Simulation summary

| formula | symmetry | case | method | γ_surf [J m⁻²] |
|---|---|---|---|---|
| cubic V3Mn4Al(100) surface | Im-3m | - | r²SCAN | 2.08 |
| IrB | P-6m2 | (21-31) surface | PBEsol | 2.32 |
| FeCo4Ni7 | P-1 | (001) surface | r²SCAN | 2.22 |
| hexagonal AlHf4N3(10-12) surface | P63/mmc | - | r²SCAN | 2.10 |
| triclinic La17LuSc6O36(001) surface | P1 | - | r²SCAN | 1.05 |
| triclinic ordered Hf0.875Zr0.125O2(1-31) surface | P-1 | - | r²SCAN | 1.45 |
| hexagonal ScRuAl(10-11) surface | P-6m2 | - | r²SCAN | 1.34 |
| A15 triniobium tin(100) surface | - | - | r2SCAN+rVV10 | 2.33 |